DFT results

Formula & Case & Method & Remark & Thermochemical threshold energy at 0 K [eV] \\
\hline
gas-phase dissociative ionization e⁻ + Mo(PhEt)(CO) → Mo(PhEt) + CO⁺ + 2 e⁻ & PhEt: ethylbenzene & r²SCAN-D4//ωB97X-D3(BJ) & not checked against measurements & 16.30 \\